{"formula": "hydroxylated m-HfO2(-111) with terminal and bridging OH coverages of 2.3 and 2.3 nm⁻²", "case": "O atom (in C2CoNO3; bonded to N) of the adsorbed product of the step Co(CO)3(NO) → Co(CO)2(NO)* + CO, adsorption density 0.76 nm⁻²", "xc": "r²SCAN on r²SCAN+rVV10 geometries", "remark": "the product may have lower forms; less sure, as electrons probably drifted into a level that the hole pulls down", "Bader charge of O (with the core hole, counting its charge) [e]": -0.41, "adsorbate's gain of Bader electrons with the core hole (which overstates the charge transfer)": 0.25}